tetragonal SnHgCuAgTe4 (#82) (under uniaxial strain of +3% in the [100] direction) was studied in r2SCAN meta-GGA, where its energy relative to the unstrained cell equals 2.543 meV/atom and its uniaxial stress, positive in tension equals 0.902 GPa. Within PET-OMAD-S (machine-learned potential), N-niobium pentoxide (#12) (ε_biax = +3% in the (100) plane) is found to have an energy relative to the unstrained cell of 18.66 meV/atom and a mean in-plane stress, positive in tension of 7.000 GPa.